Simulation summary

* As dangling bond (backed by one Al, one Ga and one In) with added OH near the interface of Al2O3 on As-terminated In0.5Ga0.5As(001), 0.8 Å into the In0.5Ga0.5As from interface 2, the lower As-terminated (001) face of In0.5Ga0.5As against Al2O3: HSE06 (remark: one site in one model; the passivant doesn't stay bonded at the defect; the defect moves or rebonds away from this site; this method missed its lab check) isotropic As-75 hyperfine coupling of the atom with the most spin (charge state -1) 457.1 MHz